compound & system & theory & remark & Fermi contact coupling A_iso of ¹⁷O [MHz] & oxygen-17 principal hyperfine parameter A of smallest magnitude [MHz] & ¹⁷O HFC tensor principal value of intermediate magnitude [MHz] & largest-magnitude ¹⁷O A-tensor principal component [MHz] \\
\hline
amorphous In-Ga-Zn oxide (In:Ga:Zn = 2:1:2) & O atom (neighbours In at 2.08 Å (which has 5 O), In at 2.09 Å (5 O), In at 2.18 Å (6 O); 2.96 Å from the defect) at an O vacancy (charge +1; the missing O was bonded to 3 In and 1 Ga; nearest metals Ga at 1.8 Å, In at 2.4 Å, In at 2.4 Å, In at 2.5 Å and Ga at 3.6 Å) & LAK on r²SCAN geometries & not checked against measurements; a learned potential made the glass; this form is never the stable one in HSE06 & -43.2 & -35.0 & -35.2 & -59.5 \\
Ga-Zn-O in the amorphous phase (Ga:Zn at. ratio 5:1) & O atom (neighbours Ga at 1.87 Å (which has 4 O), Ga at 1.88 Å (4 O), Ga at 1.89 Å (4 O); 2.96 Å from the defect) at an O vacancy holding one H (charge 0; as H on metal; the missing O was bonded to 2 Ga and 1 Zn; nearest metals Ga at 1.8 Å, Zn at 2.0 Å, Ga at 2.2 Å, Ga at 2.6 Å and Ga at 2.8 Å) & LAK on r²SCAN geometries & not checked against measurements; a learned potential made the glass; this form is never the stable one in HSE06 & -95.0 & -88.0 & -88.0 & -109 \\
amorphous In-Ga-Zn oxide (In:Ga:Zn = 1:1:2) & O atom (neighbours Ga at 1.82 Å (which has 4 O), Zn at 1.89 Å (4 O), Zn at 1.92 Å (3 O); 2.69 Å from the defect) at interstitial H (charge 0; as H on metal; nearest metals Zn at 1.6 Å, Zn at 2.1 Å, Zn at 2.8 Å, Zn at 3.2 Å and In at 3.3 Å) & LAK on r²SCAN geometries & a learned potential made the glass; the structure isn't a minimum in HSE06; this form is never the stable one in HSE06 & -48.0 & -35.5 & -35.6 & -72.9 \\
amorphous InGaZnO4 of low density (5.53 g/cm³) & O atom (neighbours Ga at 1.81 Å (which has 4 O), Zn at 1.97 Å (4 O), In at 2.15 Å (5 O); 2.81 Å from the defect) at an O vacancy (charge +1; the missing O was bonded to 2 In and 1 Ga; nearest metals Ga at 1.3 Å, In at 1.9 Å, In at 2.7 Å, Ga at 3.3 Å and Zn at 3.6 Å) & HSE06 on r²SCAN geometries & not checked against measurements; a learned potential made the glass; this form is never the stable one in HSE06 & -26.8 & -16.5 & -16.5 & -47.4 \\
amorphous Ga-Zn oxide (Ga:Zn = 1:1) & O atom (neighbours Ga at 1.92 Å (which has 3 O), Zn at 1.97 Å (4 O), Zn at 2.04 Å (4 O), Zn at 2.08 Å (4 O); 3.25 Å from the defect) at an O vacancy holding one H (charge 0; as H on metal; the missing O was bonded to 2 Ga and 2 Zn; nearest metals Ga at 1.8 Å, Ga at 1.8 Å, Zn at 2.3 Å, Zn at 2.3 Å and Zn at 3.5 Å) & LAK on r²SCAN geometries & not checked against measurements; a learned potential made the glass; this form is never the stable one in HSE06 & -100 & -87.0 & -87.0 & -127 \\
In-Ga-O in the amorphous phase (In:Ga at. ratio 1:2) & O atom (neighbours Ga at 1.85 Å (which has 3 O), In at 2.11 Å (6 O), Ga at 2.14 Å (6 O), In at 2.27 Å (6 O); 3.99 Å from the defect) at an O vacancy holding one H (charge 0; as H on metal; the missing O was bonded to 1 In and 2 Ga; nearest metals Ga at 1.6 Å, Ga at 1.7 Å, In at 2.9 Å, Ga at 3.1 Å and Ga at 3.2 Å) & r2SCAN meta-GGA & not checked against measurements; a learned potential made the glass; this form is never the stable one in HSE06 & -36.5 & -25.2 & -25.4 & -59.0 \\
amorphous In-Ga-Zn oxide (In:Ga:Zn = 1:3:6) & O atom (neighbours Ga at 1.88 Å (which has 4 O), Ga at 1.91 Å (4 O), Zn at 1.97 Å (3 O); 5.93 Å from the defect) at an O vacancy holding one H (charge 0; as H on metal; the missing O was bonded to 2 Ga and 2 Zn; nearest metals Zn at 1.8 Å, Zn at 2.2 Å, Ga at 2.7 Å, Ga at 3.1 Å and Ga at 3.4 Å) & r2SCAN meta-GGA & not checked against measurements; a learned potential made the glass; this form is never the stable one in HSE06 & -93.0 & -83.0 & -83.0 & -114 \\
amorphous phase of In-Ga-Zn-O with 1:2:1 cation stoichiometry & O atom (neighbours Ga at 1.84 Å (which has 4 O), Zn at 1.92 Å (4 O), In at 2.06 Å (5 O); 2.42 Å from the defect) at interstitial H (charge 0; as H on metal; nearest metals Zn at 1.8 Å, Ga at 2.5 Å, Ga at 2.9 Å, Ga at 3.0 Å and Ga at 3.1 Å) & r2SCAN meta-GGA & a learned potential made the glass; this form is never the stable one in HSE06 & -36.8 & -24.5 & -25.1 & -60.7 \\
amorphous phase of In-Ga-Zn-O with 5:1:6 cation stoichiometry & O atom (neighbours Zn at 1.87 Å (which has 3 O), In at 2.11 Å (6 O), In at 2.17 Å (6 O); 3.08 Å from the defect) at an O vacancy (charge +1; the missing O was bonded to 1 In, 1 Ga and 1 Zn; nearest metals Zn at 1.7 Å, Ga at 1.9 Å, In at 2.7 Å, Zn at 3.3 Å and Zn at 3.3 Å) & LAK on r²SCAN geometries & not checked against measurements; a learned potential made the glass; it may ionize in a larger cell; this form is never the stable one in HSE06 & -43.3 & -33.7 & -34.0 & -62.1 \\
In-Ga-O in the amorphous phase (In:Ga at. ratio 1:5) & O atom (neighbours Ga at 1.89 Å (which has 4 O), Ga at 2.02 Å (4 O), Ga at 2.10 Å (6 O), In at 2.26 Å (5 O); 2.62 Å from the defect) at an O vacancy (charge +1; the missing O was bonded to 1 In and 2 Ga; nearest metals Ga at 1.9 Å, In at 2.2 Å, Ga at 2.4 Å, Ga at 3.4 Å and Ga at 3.7 Å) & HSE06 on r²SCAN geometries & not checked against measurements; a learned potential made the glass; this form is never the stable one in HSE06 & -112 & -96.0 & -97.0 & -143 \\
amorphous phase of In-Ga-Zn-O with 1:3:2 cation stoichiometry & O atom (neighbours Ga at 1.83 Å (which has 3 O), Zn at 1.88 Å (5 O), In at 2.25 Å (6 O); 2.89 Å from the defect) at an O vacancy (charge +1; the missing O was bonded to 2 Ga and 1 Zn; nearest metals Ga at 1.7 Å, Ga at 1.7 Å, Zn at 2.6 Å, Ga at 3.3 Å and Zn at 3.5 Å) & LAK on r²SCAN geometries & not checked against measurements; a learned potential made the glass; this form is never the stable one in HSE06 & -34.5 & -24.7 & -24.9 & -53.9 \\
In-Ga-O in the amorphous phase (In:Ga at. ratio 2:1) & O atom (neighbours Ga at 1.97 Å (which has 5 O), In at 2.09 Å (6 O), In at 2.10 Å (5 O); 3.15 Å from the defect) at an O vacancy (charge +1; the missing O was bonded to 3 In; nearest metals In at 1.9 Å, In at 2.1 Å, In at 2.3 Å, In at 3.4 Å and In at 3.4 Å) & HSE06 on r²SCAN geometries & not checked against measurements; a learned potential made the glass; this form is never the stable one in HSE06 & -55.6 & -42.0 & -42.6 & -82.1 \\
In-Ga-O in the amorphous phase (In:Ga at. ratio 3:1) & O atom (neighbours Ga at 1.84 Å (which has 3 O), In at 2.21 Å (5 O), In at 2.32 Å (6 O), In at 2.37 Å (5 O); 2.76 Å from the defect) at an O vacancy (charge +1; the missing O was bonded to 3 In and 1 Ga; nearest metals Ga at 1.8 Å, In at 2.3 Å, In at 2.4 Å, In at 3.2 Å and In at 3.7 Å) & r2SCAN meta-GGA & not checked against measurements; a learned potential made the glass; it may ionize in a larger cell; this form is never the stable one in HSE06 & -49.2 & -40.8 & -40.9 & -65.9 \\
amorphous In2O3 & O atom (neighbours In at 2.04 Å (which has 3 O), In at 2.10 Å (5 O), In at 2.27 Å (5 O); 3.08 Å from the defect) at an O vacancy (charge +1; the missing O was bonded to 4 In; nearest metals In at 1.9 Å, In at 2.2 Å, In at 2.2 Å, In at 2.7 Å and In at 4.0 Å) & r2SCAN meta-GGA & not checked against measurements; a learned potential made the glass; it may ionize in a larger cell; this form is never the stable one in HSE06 & -37.5 & -27.4 & -27.9 & -57.3 \\
amorphous In-Ga-Zn oxide (In:Ga:Zn = 1:4:1) & O atom (neighbours Ga at 1.90 Å (which has 4 O), In at 2.15 Å (5 O), In at 2.15 Å (4 O), Zn at 2.21 Å (5 O); 2.62 Å from the defect) at an O vacancy (charge +1; the missing O was bonded to 1 In and 2 Ga; nearest metals In at 1.4 Å, Ga at 1.8 Å, Ga at 3.2 Å, Ga at 3.3 Å and Ga at 3.4 Å) & HSE06 on r²SCAN geometries & not checked against measurements; a learned potential made the glass; this form is never the stable one in HSE06 & -41.0 & -29.7 & -29.8 & -63.5 \\
In-Ga-O in the amorphous phase (In:Ga at. ratio 1:1) & O atom (neighbours Ga at 1.87 Å (which has 4 O), In at 2.19 Å (5 O), In at 2.26 Å (4 O), In at 2.65 Å (6 O); 3.09 Å from the defect) at an O vacancy (charge +1; the missing O was bonded to 2 In and 1 Ga; nearest metals Ga at 1.7 Å, In at 1.9 Å, In at 2.7 Å, Ga at 3.1 Å and Ga at 3.3 Å) & r2SCAN meta-GGA & not checked against measurements; a learned potential made the glass; this form is never the stable one in HSE06 & -63.4 & -46.0 & -46.0 & -98.2 \\
Ga-Zn-O in the amorphous phase (Ga:Zn at. ratio 1:2) & O atom (neighbours Ga at 1.83 Å (which has 3 O), Zn at 1.93 Å (4 O), Zn at 1.96 Å (4 O); 2.92 Å from the defect) at an O vacancy (charge +1; the missing O was bonded to 1 Ga and 3 Zn; nearest metals Ga at 2.0 Å, Zn at 2.2 Å, Zn at 2.3 Å, Zn at 2.7 Å and Zn at 3.3 Å) & LAK on r²SCAN geometries & not checked against measurements; a learned potential made the glass; this form is never the stable one in HSE06 & -64.5 & -49.3 & -49.7 & -94.4 \\
amorphous In-Zn oxide (In:Zn = 2:1) & O atom (neighbours Zn at 1.94 Å (which has 4 O), In at 2.14 Å (6 O), In at 2.23 Å (6 O), In at 2.38 Å (4 O); 2.79 Å from the defect) at an O vacancy (charge +1; the missing O was bonded to 3 In; nearest metals In at 1.8 Å, In at 2.3 Å, In at 3.4 Å, In at 3.6 Å and In at 3.7 Å) & HSE06 on r²SCAN geometries & not checked against measurements; a learned potential made the glass; it may ionize in a larger cell; this form is never the stable one in HSE06 & -64.5 & -55.6 & -55.8 & -82.0 \\
amorphous phase of In-Ga-Zn-O with 3:2:1 cation stoichiometry & O atom (neighbours Ga at 1.84 Å (which has 4 O), In at 2.15 Å (6 O), In at 2.22 Å (4 O); 5.13 Å from the defect) at an O vacancy (charge +1; the missing O was bonded to 1 In, 1 Ga and 1 Zn; nearest metals Zn at 2.1 Å, In at 2.4 Å, Ga at 2.4 Å, Ga at 2.6 Å and Zn at 3.2 Å) & r2SCAN meta-GGA & not checked against measurements; a learned potential made the glass; this form is never the stable one in HSE06 & -40.6 & -25.9 & -26.0 & -70.1 \\
amorphous Ga-Zn oxide (Ga:Zn = 1:5) & O atom (neighbours Ga at 1.87 Å (which has 3 O), Zn at 1.92 Å (4 O), Zn at 2.06 Å (4 O), Zn at 2.19 Å (4 O); 2.81 Å from the defect) at an O vacancy (charge +1; the missing O was bonded to 2 Ga and 1 Zn; nearest metals Ga at 1.6 Å, Zn at 2.0 Å, Ga at 2.9 Å, Zn at 3.0 Å and Ga at 3.4 Å) & HSE06 on r²SCAN geometries & not checked against measurements; a learned potential made the glass; this form is never the stable one in HSE06 & -60.8 & -47.3 & -47.8 & -87.3 \\
In-Zn-O in the amorphous phase (In:Zn at. ratio 1:2) & O atom (neighbours Zn at 1.98 Å (which has 4 O), In at 2.11 Å (6 O), In at 2.13 Å (4 O), Zn at 2.26 Å (5 O); 2.56 Å from the defect) at an O vacancy (charge +1; the missing O was bonded to 4 In; nearest metals In at 1.9 Å, In at 2.0 Å, In at 2.5 Å, Zn at 2.9 Å and In at 3.0 Å) & r2SCAN meta-GGA & not checked against measurements; a learned potential made the glass; it may ionize in a larger cell; this form is never the stable one in HSE06 & -66.7 & -55.8 & -56.0 & -88.3 \\
amorphous In-Ga-Zn oxide (In:Ga:Zn = 2:1:3) & O atom (neighbours Ga at 1.80 Å (which has 3 O), Zn at 1.97 Å (4 O), In at 2.12 Å (6 O); 2.76 Å from the defect) at an O vacancy holding one H (charge 0; as H on metal; the missing O was bonded to 2 In, 1 Ga and 1 Zn; nearest metals Zn at 2.1 Å, In at 2.2 Å, In at 2.2 Å, Ga at 2.2 Å and Zn at 3.4 Å) & HSE06 on r²SCAN geometries & not checked against measurements; a learned potential made the glass; this form is never the stable one in HSE06 & -9.8 & -1.3 & -1.6 & -26.6 \\
amorphous phase of In-Ga-Zn-O with 2:3:1 cation stoichiometry & O atom (neighbours Ga at 1.85 Å (which has 4 O), Ga at 1.88 Å (3 O), In at 2.12 Å (5 O); 3.18 Å from the defect) at an O vacancy (charge +1; the missing O was bonded to 2 Ga and 1 Zn; nearest metals Ga at 1.8 Å, Zn at 2.1 Å, Ga at 2.2 Å, Zn at 2.8 Å and Ga at 3.2 Å) & LAK on r²SCAN geometries & not checked against measurements; a learned potential made the glass; it may ionize in a larger cell; this form is never the stable one in HSE06 & -90.0 & -82.0 & -82.0 & -107 \\
amorphous Ga-Zn oxide (Ga:Zn = 2:1) & O atom (neighbours Ga at 1.80 Å (which has 4 O), Zn at 1.90 Å (4 O), Ga at 1.98 Å (5 O); 2.53 Å from the defect) at an O vacancy (charge +1; the missing O was bonded to 3 Ga; nearest metals Ga at 1.5 Å, Ga at 2.0 Å, Ga at 2.9 Å, Zn at 3.4 Å and Ga at 3.5 Å) & LAK on r²SCAN geometries & not checked against measurements; a learned potential made the glass; this form is never the stable one in HSE06 & -30.4 & -22.1 & -22.5 & -46.6 \\